{"formula": "bare (0001) face of ruthenium", "case": "bis(acetylacetonato)dicarbonylruthenium adsorbed on a full inhibitor layer of bis(dimethylamino)dimethylsilane (bound by SiMe2(NMe2)2 → SiC6H17N2* + ½ H2; 1.9 per nm²), less one molecule per cell,, 1.57 nm² surface unit cell", "xc": "transition-state theory on optB88-vdW//r²SCAN+rVV10", "remark": "not checked against measurements; with estimated vibrations", "Arrhenius activation energy for molecular desorption (250 °C) [eV]": 2.42, "decadic logarithm of the molecular desorption rate constant in s⁻¹ at 150 °C": -8.4, "decadic logarithm of the molecular desorption rate constant in s⁻¹ at 250 °C": -2.9, "decadic logarithm of the molecular desorption rate constant in s⁻¹ at 350 °C": 0.8}
{"formula": "amorphous SiO2 with 4.1 OH per nm²", "case": "reaction [C4H12NSi]* + RuCpEt(CO)2 → [C4H12NSi]Ru(C5H5)Et(CO)* + CO (RuCpEt(CO)2 = dicarbonyl(cyclopentadienyl)(ethyl)ruthenium) at a full inhibitor layer of bis(dimethylamino)dimethylsilane (bound by SiMe2(NMe2)2 + H* → SiC4H12N* + C2H7N; 2.1 per nm²), less one molecule per cell,, 1.45 nm² cell", "xc": "r²SCAN+rVV10", "remark": "not checked against measurements; one patch of a glass that a learned potential made; the reference layer relaxed to a lower form; the slab has a lower form", "adsorbed-product state energy with respect to the isolated reactants [eV]": 1.14, "reaction energy between isolated reactants and isolated products [eV]": 1.34}